Computed values

We ran HSE06 ΔSCF on r2SCAN+rVV10 geometries on a surface Hf atom (bonded to 6 O, and to Cl of the adsorbate; 1.1 Å below the adsorbate-free surface's top heavy atom; one of 2 alike) beside intact adsorbed AlCl3 on clean (-111) face of HfO2 in the monoclinic phase (coverage 0.76 per nm²) (remark: its lab check passed, but had no case like this; its calibration, in a metal, may not carry over; less sure for a transition metal in a compound) and found that its Hf 4f7/2 core ionization energy (relative to the vacuum level of the surface with no adsorbate, calibrated using one experimental peak) is 21.76 eV.